A defect pair of Cl substituting for O and Nb substituting for Zr (Cl$_\text{O}$–Nb$_\text{Zr}$) in monoclinic zirconium dioxide (charge +1, spin 1/2, on the O site with 3 Zr at a mean 2.09 Å, about C1 symmetry, nucleus: O with 1 Nb at 2.03 Å and 3 Zr at 2.16 to 2.29 Å, 2.03 Å from the atom with the most spin) was studied in HSE, where its isotropic part of the ¹⁷O hyperfine tensor equals -1.47 MHz, its ¹⁷O anisotropic HFCC A$_{aniso}$ (A∥ = A$_{iso}$ + 2A_aniso) equals -8.05 MHz, its ¹⁷O quadrupole coupling constant equals -1.00 MHz, its asymmetry parameter η equals 0.74, its site spin magnetisation (Voronoi-cell integration) equals 0.056 electrons and its p-orbital spin population in the atom's PAW sphere equals 0.024 electrons.
Y substituting for Hf (Y$_\text{Hf}$) in ferroelectric orthorhombic hafnia (charge +1, spin 1, about C1 symmetry, nucleus: O with 2 Hf at 2.02 to 2.12 Å and 1 Y at 2.41 Å, 2.33 Å from the atom with the most spin) was studied in DD-PBE0 on HSE06 geometries (remark: a lower, rearranged state exists; the defect's images may have set the spin's place; the electron may be partly the host's own), where its isotropic part of the ¹⁷O hyperfine tensor equals -19.6 MHz, its ¹⁷O anisotropic HFCC A$_{aniso}$ (A∥ = A$_{iso}$ + 2A_aniso) equals -30.0 MHz, its ¹⁷O quadrupole coupling constant equals -6.17 MHz and its site spin magnetisation (Voronoi-cell integration) equals 0.376 electrons.
Within DD-PBE0 on HSE06 geometries, Mo on In's site next to N on O's site in bixbyite In2O3 (Ia-3) (charge +1, spin 1/2, on the In site with 6 O at a mean 2.19 Å, about C1 symmetry, nucleus: O with 1 Mo at 2.00 Å and 3 In at 2.27 Å, 2.0 Å from the atom with the most spin) is found to have an isotropic part of the ¹⁷O hyperfine tensor of -2.65 MHz, a ¹⁷O anisotropic HFCC A$_{aniso}$ (A∥ = A$_{iso}$ + 2A_aniso) of -6.09 MHz, a ¹⁷O quadrupole coupling constant of 2.06 MHz and a site spin magnetisation (Voronoi-cell integration) of 0.048 electrons.
Within PBEsol on HSE06 geometries, N on O's site next to N on O's site in HfSiO4 (I41/amd) (charge +1, spin 1/2, about C1 symmetry, nucleus: O with 1 Si at 1.61 Å and 2 Hf at 2.13 to 2.30 Å, 2.83 Å from the atom with the most spin) (remark: a lower, rearranged state exists) is found to have an isotropic part of the ¹⁷O hyperfine tensor of -2.71 MHz, a ¹⁷O anisotropic HFCC A$_{aniso}$ (A∥ = A$_{iso}$ + 2A_aniso) of -3.16 MHz and a site spin magnetisation (Voronoi-cell integration) of 0.018 electrons.
Within PBEsol on HSE06 geometries, a defect pair of Mg substituting for Hf and W substituting for Hf (Mg$_\text{Hf}$–W$_\text{Hf}$) in HZO (Pc) (polar orthorhombic phase, Hf and Zr in alternate (001) planes, charge +1, spin 1/2, about C1 symmetry, nucleus: O with 1 Mg at 2.10 Å, 1 Hf at 2.28 Å and 1 Zr at 2.28 Å, with the most spin) is found to have an isotropic part of the ¹⁷O hyperfine tensor of -26.0 MHz, a ¹⁷O anisotropic HFCC A$_{aniso}$ (A∥ = A$_{iso}$ + 2A_aniso) of -96.2 MHz, a ¹⁷O quadrupole coupling constant of -10.3 MHz and a site spin magnetisation (Voronoi-cell integration) of 0.658 electrons.
Al on Si's site next to O on N's site in Si2N2O (Cmc21) (charge -1, spin 1/2, about C1 symmetry, nucleus: O with 2 Si at 1.62 to 1.63 Å, 3.54 Å from the atom with the most spin) was studied in PBEsol on HSE06 geometries (remark: this charge is never the stable one), where its isotropic part of the ¹⁷O hyperfine tensor equals -7.42 MHz, its ¹⁷O anisotropic HFCC A$_{aniso}$ (A∥ = A$_{iso}$ + 2A_aniso) equals -1.25 MHz, its ¹⁷O quadrupole coupling constant equals -5.13 MHz and its site spin magnetisation (Voronoi-cell integration) equals 0.038 electrons.
A defect pair of Ag substituting for Zn and a vacant Zn site (Ag$_\text{Zn}$–Va$_\text{Zn}$) in zinc(II) oxide (charge -2, spin 1/2, about Cs symmetry, nucleus: O with 2 Zn at 1.89 Å and 1 Ag at 1.97 Å, 1.97 Å from the atom with the most spin) was studied in HSE, where its isotropic part of the ¹⁷O hyperfine tensor equals -28.8 MHz, its ¹⁷O anisotropic HFCC A$_{aniso}$ (A∥ = A$_{iso}$ + 2A_aniso) equals -43.7 MHz, its site spin magnetisation (Voronoi-cell integration) equals 0.269 electrons, its site-projected net spin of s character (PAW sphere) equals 0.005 electrons and its p-orbital spin population in the atom's PAW sphere equals 0.226 electrons.
Mn on Mg's site in MgO (Fm-3m) (charge 0, spin 5/2, about Oh symmetry, nucleus: O with 5 Mg at 2.06 to 2.11 Å and 1 Mn at 2.16 Å, 2.16 Å from the atom with the most spin, mean of 6 alike) was studied in PBEsol on HSE06 geometries, where its isotropic part of the ¹⁷O hyperfine tensor equals -8.98 MHz, its ¹⁷O anisotropic HFCC A$_{aniso}$ (A∥ = A$_{iso}$ + 2A_aniso) equals -1.20 MHz, its ¹⁷O quadrupole coupling constant equals -0.45 MHz and its site spin magnetisation (Voronoi-cell integration) equals 0.079 electrons.
A defect pair of Ca substituting for Ga and Fe substituting for Ga (Ca$_\text{Ga}$–Fe$_\text{Ga}$) in beta-gallium(III) oxide (charge +1, spin 3/2, on the Ga site with 6 O at a mean 2.00 Å and the Ga site with 6 O at a mean 2.00 Å, about C1 symmetry, nucleus: O with 1 Fe at 1.91 Å, 2 Ga at 1.91 to 2.08 Å and 1 Ca at 2.35 Å, 1.91 Å from the atom with the most spin) was studied in DD-PBE0 on HSE06 geometries (remark: the ground state is unsure), where its isotropic part of the ¹⁷O hyperfine tensor equals -4.50 MHz, its ¹⁷O anisotropic HFCC A$_{aniso}$ (A∥ = A$_{iso}$ + 2A_aniso) equals 4.40 MHz, its ¹⁷O quadrupole coupling constant equals -6.54 MHz and its site spin magnetisation (Voronoi-cell integration) equals 0.002 electrons.
A defect pair of Cl substituting for O and Hf substituting for Al (Cl$_\text{O}$–Hf$_\text{Al}$) in alpha-aluminum oxide (charge +1, spin 1/2, about C1 symmetry, nucleus: O with 3 Al at 1.83 to 1.95 Å and 1 Hf at 2.08 Å, 2.08 Å from the atom with the most spin) was studied in PBEsol on HSE06 geometries, where its isotropic part of the ¹⁷O hyperfine tensor equals -1.48 MHz, its ¹⁷O anisotropic HFCC A$_{aniso}$ (A∥ = A$_{iso}$ + 2A_aniso) equals -6.06 MHz, its ¹⁷O quadrupole coupling constant equals -2.40 MHz and its site spin magnetisation (Voronoi-cell integration) equals 0.067 electrons.
Within HSE, Ni substituting for La (Ni$_\text{La}$) in hexagonal lanthana (P$\bar{3}$m1) (charge +1, spin 2, about Cs symmetry, nucleus: O with 1 Ni at 1.87 Å and 3 La at 2.52 to 2.62 Å, 1.87 Å from the atom with the most spin) (remark: a lower, rearranged state exists) is found to have an isotropic part of the ¹⁷O hyperfine tensor of -11.9 MHz, a ¹⁷O anisotropic HFCC A$_{aniso}$ (A∥ = A$_{iso}$ + 2A_aniso) of 4.13 MHz, a ¹⁷O quadrupole coupling constant of -3.64 MHz, an asymmetry parameter η of 0.43, a site spin magnetisation (Voronoi-cell integration) of 0.229 electrons and a site-projected net spin of s character (PAW sphere) of 0.007 electrons.
Within r²SCAN on HSE06 geometries, a defect pair of Al substituting for Ge and Si substituting for Ge (Al$_\text{Ge}$–Si$_\text{Ge}$) in argutite (germania) (charge 0, spin 1/2, about Cs symmetry, nucleus: O with 1 Si at 1.94 Å, 1 Al at 2.01 Å and 1 Ge at 2.02 Å, with the most spin) (remark: in a test radical the isotropic part was over 25% off the all-electron value) is found to have an isotropic part of the ¹⁷O hyperfine tensor of -66.2 MHz and a ¹⁷O anisotropic HFCC A$_{aniso}$ (A∥ = A$_{iso}$ + 2A_aniso) of -82.1 MHz.